N at the coincidence interface of Ru(0001) with two sheets of graphene, one solute atom per 0.82 nm², matched at 13:16 surface cells, rotated by 13.9°, graphene strained by -1% and -1%
functional: r2SCAN+rVV10
remark: not checked against measurements; an idealized interface, with no sites tried inside the graphene; may not be fully relaxed
free-surface segregation energy (interstitial, bulk Ru reference, solute on the Ru fracture face, negative = binding): -3.13 eV